Calculated properties

We ran r2SCAN+rVV10 on HoMnPS (space group P4/nmm) (remark: 4f moments left out) and found that its magnetic moment per atom is 0.00 μB/atom.
We ran r2SCAN+rVV10 on GeSeS3 (space group Pbcm) and found that its magnetic moment per atom is 0.00 μB/atom.
We ran r2SCAN on Gd3In5O12 (space group P-6m2) (remark: the magnetic order is undecided) and found that its magnetic moment per atom is 1.05 μB/atom.
When monoclinic vanadium copper silicide VCuSi$_2$ (space group P2$_1$/m) is calculated with r2SCAN, the magnetic moment per atom is 0.00 μB/atom.